{"compound": "Cl₃CsIRb₃", "space_group": "Pm-3m", "system": "+1% uniaxial strain along [110]", "method": "SevenNet-l3i5 (machine-learned potential)", "E_strain [meV/atom]": 0.051, "uniaxial stress σ (positive in tension) [GPa]": 0.040}